Calculated properties

Q: What does r2SCAN give for CdAlSbTe (R3m) (temperature: 300, carriers: holes, doping: 19)?
A: The p-type power factor anisotropy at 300 K (AMSET, best-axis peak over worst-axis value at the same doping) is 1.1, the dimensionless figure of merit at 300 K, optimized over hole concentration, for an assumed phonon thermal conductivity is 0.27, the hole deformation potential Ξ$_h$ is 2.2 eV, the high-frequency dielectric constant used as input to AMSET is 9.0 and the DC dielectric constant specified in the AMSET settings is 11.4.